DFT results

We ran r²SCAN on CLu2Mn2Si2 (space group C2/m) (elements: Lu and Mn) and found that its minimum Lu/Mn site-exchange energy is 4.35 eV.